Computed values

## CHCNCH(ads) → CHNC(ads) + CH(ads) on Ir(111)
optB88-vdW//rev-vdW-DF2 results
remark: the same calculation in rev-vdW-DF2 missed its lab check
activation barrier relative to the adsorbed reactant: 1.25 eV

## reaction Mo((CH3)3CN)2(CH3NCH2)(N(CH3)2)* → Mo((CH3)3CN)2(N(CH3)2)* + CH3NCH2* on Si-terminated tetragonal MoSi2(112)
r2SCAN+rVV10//rev-vdW-DF2 results
remark: the same calculation in rev-vdW-DF2 missed its lab check
activation barrier relative to the adsorbed reactant: 0.48 eV

## H-transfer step from adsorbed CH2CHC(C)O to the Mo(321) surface, CH2CHC(C)O* → CHCHC(C)O* + H*
r2SCAN+rVV10//rev-vdW-DF2 results
remark: the same calculation in rev-vdW-DF2 missed its lab check
activation barrier relative to the adsorbed reactant: 0.33 eV

## the reaction Al(CH3)2Cl* → Al(CH3)Cl* + CH3* on Cu(111)
rev-vdW-DF2 results
remark: this method missed its lab check
activation barrier relative to the adsorbed reactant: 0.48 eV
transition-state energy relative to the gas-phase reactant: -0.54 eV